Computed values

At the DD-PBE0 on HSE06 geometries level, Ti on Si's site next to interstitial C in 4H-SiC in P63mc (4H polytype, charge +1, spin 1/2, on the quasi-cubic site of Si, about Cs symmetry, nucleus: C with 4 Si at 1.87 to 1.89 Å, 3.05 Å from the atom with the most spin, mean of 2 alike) (remark: this charge is never the stable one) shows an isotropic ¹³C hyperfine coupling a of 10.0 MHz, an axial ¹³C hyperfine coupling b (A∥ = a + 2b) of 1.88 MHz and a net spin on the atom (in its Voronoi cell) of 0.017 electrons.
At the HSE06 level, the germanium–vacancy pair in cubic diamond (carbon) (charge -1, spin 1/2, about C2h symmetry, nucleus: C with 4 C at 1.53 to 1.56 Å, 1.53 Å from the atom with the most spin, mean of 4 alike) shows an isotropic ¹³C hyperfine coupling a of -6.89 MHz, an axial ¹³C hyperfine coupling b (A∥ = a + 2b) of 0.52 MHz, a net spin on the atom (in its Voronoi cell) of -0.001 electrons, a net s spin on the atom (in its PAW sphere) of -0.001 electrons and a net p spin on the atom (in its PAW sphere) of -0.003 electrons.